Crystal & Symmetry & Method & Result \\
\hline
Cd2SrCs2S4 & C2/m & r²SCAN+rVV10 & hole effective mass at 6° from the c axis 0.74 mₑ; b-axis hole mass mh,b 2.5 mₑ; hole effective mass mh* at 6° from the (100) normal 4.4 mₑ \\
Pb2CaP2 & P63/mmc & r²SCAN+rVV10 & mh* (ab plane) 0.52 mₑ; mh* along c 0.12 mₑ \\
AmCr2LaO6 & Pmc21 & r²SCAN+U & mh* along c 7.3 mₑ; b-axis hole mass mh,b 15 mₑ; a-axis hole effective mass 19 mₑ \\
Mn12O7F17 & P1 & r²SCAN+U & effective hole mass mh parallel to [1−10] 3.0 mₑ \\
VSrN2 & P21/c & DFT-r2SCAN & b-axis hole mass mh,b 1.9 mₑ; hole band mass in a direction inclined at 18° to [100] 6.0 mₑ; m* of holes at 18° from the normal to (001) 6.8 mₑ \\
KTl3In2Cl6 & C2/m & r²SCAN+rVV10 & effective hole mass mh parallel to [10−1] 0.52 mₑ; effective hole mass mh parallel to [101] 0.78 mₑ; b-axis hole mass mh,b 1.2 mₑ \\
SiTeCl & C2/m & r²SCAN+rVV10 & hole effective mass mh* at 9° from the (100) normal 0.62 mₑ; hole effective mass at 9° from the c axis 1.0 mₑ; b-axis hole mass mh,b 2.3 mₑ \\
C9H11N3O2S & P-1 & r²SCAN+rVV10 & hole mass along an axis tilted 12° from [10−1] 2.7 mₑ; hole effective mass at 4° from the b axis 14 mₑ; hole mass along an axis tilted 26° from [101] 20 mₑ \\